Computed values

We ran ωB97M-V//ωB97X-D3(BJ) on the gas-phase dissociative ionization e⁻ + InH(OMe) → InH + OCH3⁺ (rearranged) + 2 e⁻ (remark: not checked against measurements) and found that its minimum energy thermochemically required for the reaction at 0 K is 8.93 eV.

When the gas-phase dissociative ionization e⁻ + InMe3(OMe2) → InMe2(OMe2)⁺ + CH3 + 2 e⁻ is calculated with ωB97M-V//ωB97X-D3(BJ) (remark: not checked against measurements), the minimum energy thermochemically required for the reaction at 0 K is 7.86 eV.

When e + CHF<sub>2</sub>CF<sub>2</sub>CH<sub>2</sub>F → H + CHF<sub>2</sub>CF<sub>2</sub>CHF+ + 2e (dissociative ionization, gas phase) (parent molecule: 1,1,2,2,3-pentafluoropropane) is calculated with PBE0-D3(BJ)//ωB97X-D3(BJ), the minimum energy thermochemically required for the reaction at 0 K is 13.32 eV.

When the gas-phase dissociative electron attachment e⁻ + GeH(NMe2) → GeH⁻ + NMe2 is calculated with PBE0-D3(BJ)//ωB97X-D3(BJ) (remark: not checked against measurements), the minimum energy thermochemically required for the reaction at 0 K is 2.01 eV.

When the ionizing electron–GaCl(AsH<sub>3</sub>) collision in the gas phase that yields the GaCl cation, a neutral AsH<sub>3</sub> fragment and 2 free electrons is calculated with CCSD(T)//ωB97X-D3(BJ) (remark: not checked against measurements), the minimum energy thermochemically required for the reaction at 0 K is 10.02 eV.

When the gas-phase dissociative ionization e⁻ + Ta(NEt)H3 → TaH3⁺ + NEt + 2 e⁻ is calculated with CCSD(T)//ωB97X-D3(BJ) (remark: not checked against measurements), the minimum energy thermochemically required for the reaction at 0 K is 14.50 eV.

We ran PBE0-D3(BJ)//ωB97X-D3(BJ) on the gas-phase dissociative ionization e⁻ + ZrBr4 → ZrBr3⁺ + Br + 2 e⁻ (remark: not checked against measurements) and found that its minimum energy thermochemically required for the reaction at 0 K is 11.82 eV.

When the gas-phase dissociative electron attachment e⁻ + Mo(PhEt)(CO)3 → Mo(PhEt)(CO)2⁻ + CO (PhEt: ethylbenzene) is calculated with r²SCAN-D4//ωB97X-D3(BJ) (remark: not checked against measurements), the minimum energy thermochemically required for the reaction at 0 K is 1.15 eV.